r2SCAN meta-GGA run on triclinic Fe7Al12 [P-1, no. 2] finished: volume = 14 Å³/atom
r2SCAN meta-GGA run on cubic Ba6HfO8 [Fm-3m, no. 225] finished: elastic shear modulus = 42 GPa, Young's modulus (Y) = 107 GPa
an optimally tuned hybrid (PBE-based) run on Ba2ZrS4 [I4/mmm] finished: tuned short-range exact-exchange admixture = 29.3 %, Wannier spread Ω of the orbital used for tuning = 2.70 Å²
r2SCAN meta-GGA run on tetragonal Ba2LaPt [P4/nmm, no. 129] finished: highest magnetic moment on any atom = 0.07 μ_B, saturation magnetic polarisation Js = 0.01 T, spin polarization ratio at the Fermi energy (absolute value) = 15 %, FM stabilisation energy against the most favourable competing order = 29 meV per magnetic atom
r²SCAN+rVV10 run on tetragonal Ba3Ag2 [I4/mmm, no. 139] finished: signed spin polarisation of the current (majority +, minority −) = 0.00 %, vF (rms) = 4.21 10⁵ m/s, lowest intraband plasma frequency over all polarization directions = 3.23 eV, electron mean free path–resistivity product λρ_0 = 19.4 10⁻¹⁶ Ω m², ρλ figure of merit along the optimum axis = 18.2 10⁻¹⁶ Ω m², ρ × λ (worst-case axis) = 22.3 10⁻¹⁶ Ω m²
r2SCAN meta-GGA run on orthorhombic ScCoP [Pnma, no. 62] finished: net magnetic moment μ = 0.3 Bohr magnetons per atom
r²SCAN+rVV10 run on monoclinic Pd3AgBi [P21/m, no. 11] finished: mass per unit volume = 12.41 g cm⁻³, E_compound − E_competing phases = 22 meV/atom, cohesive energy = 4.00 eV/atom, Fermi-level density of states = 0.42 per eV per atom
r2SCAN meta-GGA run on rhombohedral Li2Cu2Si [R-3m, no. 166] finished: hyperbolic bandwidth = 0.00 eV, chroma C* = 14, L* = 72, a* (redness/greenness) = 11, b* color value (+ yellow, − blue) = 9, lowest plasma energy ħω_p over all polarisations = 4.73 eV